DFT results

r2SCAN+rVV10 run on a free-standing (101) film of 6 cation layers cut from tetragonal (P42/nmc) ZrO2, indexed on a 3.6 × 3.6 × 5.2 Å cell, bare, doped with 1 Ba for Zr and 1 O vacancy per 45 Å² cell, dopants in the second cation layer (remark: not checked against measurements) finished: average effective coordination number of Ba = 8.5, average bond length around barium = 2.624 Å, mean Bader charge qB of barium = 1.55 e, shortest Ba–V_O distance = 1.77 Å, mean bond-vector change far from the dopant atoms = 0.06 Å